First-principles data

rhombohedral CaNi<sub>2</sub>Pd (R-3m, no. 166), neutral missing Ca atom (v<sub>Ca</sub>) (6-fold site), 36-atom simulation cell by DFT-r2SCAN -> density of states within about 0.4 eV of the Fermi level 0.722 states/eV per atom, spin polarisation near the Fermi level -52.28 %, net spin moment of the cell 10.26 μB, largest spin moment on one atom 0.662 μB
cubic OSc<sub>3</sub>Zr (Pm-3m, no. 221), neutral missing Zr atom (v<sub>Zr</sub>), 40-atom simulation cell by vdW-DF3-opt2 -> density of states within about 0.4 eV of the Fermi level 1.202 states/eV per atom
trigonal GeSi<sub>3</sub>Sn<sub>2</sub> (P3m1, no. 156), neutral Si-on-Sn antisite (Si<sub>Sn</sub>) (site 4 of 4), 36-atom simulation cell by DFT-PBEsol -> density of states within about 0.4 eV of the Fermi level 0.195 states/eV per atom
triclinic C<sub>3</sub>Nb<sub>2</sub>Ti<sub>2</sub> (P-1, no. 2), neutral Ti-on-Nb antisite (Ti<sub>Nb</sub>), 28-atom simulation cell by WC -> density of states within about 0.4 eV of the Fermi level 0.403 states/eV per atom